Simulation summary

Calculations on tantalum diarsenide (TaAs2) (I4/mmm) with HSE06 hybrid DFT (remark: doubtful: it includes the strain energy of another functional's geometry) yield a ΔHf of -0.33 eV atom⁻¹.

With r2SCAN meta-GGA, we obtain for the point defect Ga_Pt in Ba1 Cu1 Pt1 (P-6m2) (substituted fraction x = 1/8) an average DOS within approximately ±0.4 eV of the Fermi level of 0.429 states/eV per atom.

With HSE06 hybrid DFT, we obtain for the point defect Nb_Ta in Ir1 Si1 Ta1 (Pnma) (substituted fraction x = 1/8) (remark: doubtful: it includes the strain energy of another functional's geometry) a substitutional energy of -0.16 eV.

Calculations on the (100) surface plane of Ba1 F4 H2 O2 Te1 (Pmn21) (slab thickness = 16.4 Å) with GGA-PBEsol yield a surface energy γ of 0.20 J/m2.

Calculations on the (010) surface plane of Co5 Cu1 Pt6 (Cmmm) (slab thickness = 17.1 Å) with r2SCAN meta-GGA yield a surface energy γ of 2.14 J/m2.

Calculations on Ag2 Bi1 Hg6 O12 Sb1 (R-3) with GGA-PBEsol (remark: doubtful: the cell and its end members may not have kept one structure) yield a mixing enthalpy with respect to R-3c AgHg3SbO6 and R-3c AgHg3BiO6 of 1.039 meV/atom.

With WC, we obtain for the (11-20) surface plane of Al1 As1 In1 Sb1 (P3m1) (slab thickness = 4.3 Å) a calculated minimum direct band gap of 1.745 eV.

With r2SCAN meta-GGA, we obtain for a neutral Au-on-Sn antisite (site 2 of 3) in AuCu5Sn3Bi3 (P3m1) (36-atom cell) an average outward displacement of the defect's nearest neighbors of -0.012 Å and a maximum change in position of a host atom of 0.086 Å.